Computed values

crystal; symmetry; method; atomic volume [A^3/atom]
GaInAu2O4; Pmma, #51; PET-OMat-S (machine-learned potential); 13.9